With DFT-LDA, we obtain for Ca4Ni4Al (C2/m) (+1.5% biaxial strain in the (010) plane) (remark: doubtful) a DOS within ~0.2 eV of EF of 0.548 states/eV per atom.
Calculations on AuV2 (C2/m, no. 12) with r2SCAN meta-GGA yield a min. V–1NN distance of 2.466 Å and a maximum first-shell V–neighbour separation r_max of 3.177 Å.